First-principles data

[PBEsol] Ti2Nb2WRu3 in P4mm: incompressibility = 237 GPa
[PET-OMat-S (machine-learned potential)] cubic CoNi3S4 in P-43m: incompressibility = 42 GPa
[PET-MAD-S 1.6 (machine-learned potential)] tetragonal TaW7 in I4/mmm: incompressibility = 221 GPa
[MACE-MPA-0 (machine-learned potential)] KGdTe2 in R-3m: incompressibility = 27 GPa
[HSE06] trigonal LaAuCdAs2 in P3m1: incompressibility = 49 GPa
[MEAM (force field)] monoclinic Ni3Fe2Co3 in Pm: incompressibility = 221 GPa
[PET-OMat-S (machine-learned potential)] rhombohedral Cs3Rb2CuSbAs in R3m: incompressibility = 14 GPa
[SevenNet-l3i5 (machine-learned potential)] monoclinic ordered NaBa0.5Sr0.5BO3 in C2/m, C2/m ordering, 60% unlike pairs: incompressibility = 66 GPa
[SevenNet-0 (machine-learned potential)] orthorhombic ErFeC2 in Amm2: incompressibility = 162 GPa
[PET-MAD-S 1.6 (machine-learned potential)] monoclinic Cu2In3Au2 in C2/m: incompressibility = 86 GPa
[r2SCAN+D3(BJ)] ScOCl in Pmmn: incompressibility = 41 GPa
[optB88-vdW] CaHOBr in P63mc: incompressibility = 44 GPa
[PET-OMAD-S (machine-learned potential)] cubic Pt7Pb in Fm-3m: incompressibility = 213 GPa
[rVV10] monoclinic C6H9GaF3NO in P21/c: incompressibility = 15 GPa
[PET-MAD-S 1.6 (machine-learned potential)] tetragonal K2CdSiSe4 in I-42m (remark: doubtful: the cell is unstable against strain in DFT): incompressibility = 29 GPa
[SevenNet-0 (machine-learned potential)] cubic IrCo7 in Fm-3m: incompressibility = 166 GPa
[EAM (force field)] Co7Pd2 in P-31m: incompressibility = 174 GPa
[MACE-MPA-0 (machine-learned potential)] trigonal TaVN2 in P-3m1: incompressibility = 312 GPa
[HSE06] tetragonal Cs2NiF5 in P4/mmm: incompressibility = 23 GPa
[PBEsol] orthorhombic Li2CdSiSe2Te2 in Fmm2: incompressibility = 33 GPa
[SevenNet-0+D3(BJ) (machine-learned potential)] tetragonal Cs3CrO8 in I-42m: incompressibility = 26 GPa
[SevenNet-l3i5 (machine-learned potential)] tetragonal Au7Cu in I4/mmm: incompressibility = 137 GPa
[PBEsol] AuInSn in C2/m: incompressibility = 64 GPa
[PET-OMat-S (machine-learned potential)] tetragonal TaWNb2Si4As4 in I4mm: incompressibility = 157 GPa